| formula | space group | method | remark | result |
|---|---|---|---|---|
| Ru3WNb2Ti2 | P4mm, #99 | rMS-RPBEl | - | calculated VBM–CBM gap 0.0 eV |
| PtNi2IrSc2 | C2/c, #15 | BEEF-vdW | doubtful: it includes the strain energy of another functional's geometry | heat of formation -0.7 eV/atom |